| formula | space group | method | calculated E_gap [eV] |
|---|---|---|---|
| Cu₅InSi₂Se₈ | P1, no. 1 | r²SCANh | 0.44 |